First-principles data

formula & symmetry & case & functional & remark & result & observed \\
\hline
3R-WS2 & R3m & +1.6% uniaxial strain along [11-20], other dimensions held & HSE06@PBE & - & calculated band gap 1.35 eV & unstrained WS2 (3R, R3m): optical gap = 2.07 eV \\
GeSi3 & Cm & - & MACE-MPA-0 (machine-learned potential) & - & volume 22.5 Å³/atom & - \\
FeRu & Fd$\bar{3}$m, no. 227 & - & DFT-PBEsol & not the ground state & magnetic moment 0.77 μB/atom & - \\
Cr$_4$Al$_{13}$Si$_4$ & F$\bar{4}$3m, no. 216 & - & DFT-PBE & - & calculated gap between filled and empty bands at the mesh's k-points, which can be wider than the band gap (0 if under 0.1 eV) 0.00 eV & - \\
NbAl & P4/mmm & - & DFT-PBE & - & density 5.923 g/cm³; mean distance to the nearest neighbour 2.825 Å; lattice constant a 2.825 Å; lattice constant c 4.212 Å; mean distance from the Nb site to its 12 nearest neighbours 2.877 Å & - \\
LaYO$_3$ & P3m1, no. 156 & - & HSE06@PBE & - & calculated band gap 5.85 eV & - \\
ordered Cd$_{0.25}$Zn$_{0.75}$Te & Cm, no. 8 & -0.75% (001) biaxial strain & DFT-PBEsol & - & calculated smallest direct gap 0.967 eV & - \\
CuSn$_2$ZnO$_4$ & P4mm, no. 99 & at a pressure of 2 GPa & rVV10 & - & density of states within about 0.2 eV of the Fermi level 0.235 states/eV per atom & - \\